Calculated properties

| formula | symmetry | functional | remark | energy of mixing from Cs2Te and Rb2Te in the Pnma structure [meV/atom] |
|---|---|---|---|---|
| ordered Cs0.75Rb1.25Te | Pm, No. 6 | WC | doubtful: it includes the strain energy of another functional's geometry | 9.435 |